First-principles data

* trigonal ordered Cd0.75Zn0.25S (space group P3m1), (0001) in-plane biaxial strain of +2.4%, no out-of-plane cell relaxation: LDA mh* (harmonic average over directions) 0.314 m0, energy relative to the unstrained structure 10.99 meV atom⁻¹, ⟨σ∥⟩ (tension positive) 3.351 GPa
* monoclinic Zn6SSe5 (space group C2/m): GGA-PBE average Zn-site bond length (6 nearest neighbors) 2.667 Å
* cubic Ta6AlSb (space group Pm-3): PET-OMAD-S (machine-learned potential) atomic volume 17.6 Å³/atom
* tetragonal Sr2RuO2S2 (space group I4/mmm), (110) plane strained biaxially by -1.5%: GGA-PBEsol strain along the (110) plane normal 0.561 %
* monoclinic ordered Ga0.5Al0.5As (space group Cm), ordered variant in P3m1: HSE06 computed bandgap 1.39 eV
* trigonal NiAg2In (space group P3m1), 2 GPa: RPBE atomic volume 17.8 Å³/atom
* HfTaO4 (space group P21/c): MACE-MPA-0 (machine-learned potential) Hill-averaged shear modulus GH 62.72 GPa, aggregate Young's modulus Y (VRH) 171.6 GPa, relative total energy (R-3m phase taken as zero) -88.25 meV atom⁻¹, isotropic Poisson ratio (VRH) 0.368, longitudinal wave velocity of the polycrystalline aggregate 5.618 km s⁻¹, transverse elastic wave velocity in the polycrystal 2.570 km s⁻¹
* MoReS3Se, sheet, -0.75% uniaxial strain along a shortest lattice vector: GGA-PBEsol resulting in-plane strain in the transverse direction 0.197 %